First-principles data

MACE-MPA-0 (machine-learned potential) run on SnSi5 (P3m1) finished: lowest ω_opt(Γ) (< 0 if imaginary) = 73.59 cm⁻¹
DFT-PBEsol run on TlBaS6I (P-6m2) finished: E_f = -0.55 eV/atom
DFT-PBEsol run on AlB2-type Zn2Sc, (0001) biaxial strain, ε = -3% finished: near-Fermi-level density of states (DOS, window half-width ≈ 0.2 eV) = 0.653 states/eV per atom, mean carrier speed at the Fermi energy = 4.758 10⁵ m/s, total energy per atom referenced to zero strain = 21.60 meV per atom, ⟨σ_∥⟩ (tension positive) = -7.072 GPa
PET-OMat-S (machine-learned potential) run on Zn3S2Te (I-4m2) finished: compression modulus = 57 GPa
rVV10 run on PtSeTe (P-3m1) finished: mean atomic volume = 24.0 Å³/atom
DFT (LDA) run on Al2SbAs (P4/mmm), +1.2% uniaxial strain parallel to [110] finished: near-Fermi-level density of states (DOS, window half-width ≈ 0.2 eV) = 0.524 states/eV per atom, mean carrier speed at the Fermi energy = 6.245 10⁵ m/s
DFT (r2SCAN) run on K2TeI4 (I4/mmm) finished: directional harmonic mean hole mass ⟨1/m_h*⟩⁻¹ = 3.316 m_e
EAM (force field) run on WPtAg (P4/nmm), -1.2% biaxial strain in the (001) plane finished: mean atomic volume = 16.3 Å³/atom
B1WC run on Ti2HfS6 (P-31m), (0001) biaxial strain, ε = -0.5% finished: calculated smallest valence-to-conduction band gap at the same k-point = 1.612 eV
SOGGA11 run on ZnHg3SnTe5 (R3m) finished: mean atomic volume = 38.9 Å³/atom
DFT-PBEsol run on Na2TlInCl4 (P2/m) finished: Voigt–Reuss–Hill shear modulus = 9.83 GPa, aggregate Young's modulus Y (VRH) = 25.86 GPa, VRH Poisson's ratio = 0.316, longitudinal wave speed c_L in a polycrystal = 3.024 km/s, shear sound speed (polycrystalline) = 1.570 km/s
EAM (force field) run on Ag2Cu3Pt (P-3m1) finished: mean atomic volume = 14.2 Å³/atom
hybrid DFT (HSE06) run on SnGe2S6 (C2/c) finished: calculated VBM–CBM gap = 2.93 eV
DFT (LDA) run on Ge4SSe2Te (P4mm) finished: mean atomic volume = 22.0 Å³/atom
hybrid DFT (HSE06) run on Nb3TaAs4 (C2) finished: E_f = -0.84 eV/atom
DFT-PBEsol run on Cu2Ag (I4/mmm) finished: mean atomic volume = 13.2 Å³/atom